DFT results

With r2SCAN, we obtain for a germanium dangling bond with three silicon neighbors near the interface between SiO2 and relaxed Si0.75Ge0.25(001) (0.5 Å into the Si0.75Ge0.25 from interface 2, total charge 0, reaction: Ge• + H2O → Ge-OH + H) (remark: one path at one site in one model; the released atom ends up bonded, not free; an end point may not be fully relaxed; the products have a lower arrangement; not checked against measurements) an energy of the final state relative to the neutral dangling bond alone and H2O in the gas of 1.01 eV.